Computed values

DLPNO-CCSD(T)/CBS//B3LYP-D4 plus ωB97M-V/SMD solvation predicts that the aqueous cleavage of the Si-Si bond of SiF3-SiH2PH2 (a cluster model of phosphorus-doped silicon) by water (3 further explicit waters, in pure water, associative path) (remark: this method missed its lab check; the change with temperature is unreliable) has a log10 of the Eyring rate constant per bond (s⁻¹) in pure water at 80 °C of -3.3 and a log10 of the Eyring rate constant per bond (s⁻¹) in pure water at 160 °C of -1.8.

ωB97M-V/C-PCM//B3LYP-D4 gives the cleavage of the Si–N bond in the oxynitride cluster model Si(OSiH3)(NH2)2–NHSiH3 of silicon oxynitride by F⁻ and NH4⁺ in water (3 further explicit waters, etchant at 1 mol/L, its parts already together, associative path) (remark: this method missed its lab check; the change with temperature is unreliable; probably overstates the barrier, as another protonated group would leave first; ωB97M-V's Si-N barriers are far below those from measured etch rates) a log10 of the Eyring rate constant per bond (s⁻¹) at 80 °C and 1 M preassociated etchant of 3.1.

ωB97M-V/C-PCM//B3LYP-D4 predicts that H3PO4-mediated Si–N bond cleavage in the SiF3-NHSiH3 cluster model of SiN_x in water (no further explicit waters, etchant at 1 mol/L, associative path) (remark: this method missed its lab check; the change with temperature is unreliable; ωB97M-V's Si-N barriers are far below those from measured etch rates) has a log10 k (Eyring, per bond, k in s⁻¹, 80 °C, 1 M etchant) of 6.8 and a log10 k (Eyring, per bond, k in s⁻¹, 160 °C, 1 M etchant) of 6.4.

PBE0-D3(BJ)/SMD//B3LYP-D4 gives aqueous-phase scission of the germanium–silicon bond in Ge(SiH3)(OH)2-SiH3 (a molecular model for SiGe) by the OH⁻ ion (1 further explicit water, etchant at 1 mol/L, associative path) (remark: this method missed its lab check; the change with temperature is unreliable; with so few waters the barrier may be far off; ωB97M-V's barriers for Ge and SiGe are far above those from measured etch rates) a log10 k (Eyring, per bond, k in s⁻¹, 80 °C, 1 M etchant) of 3.1.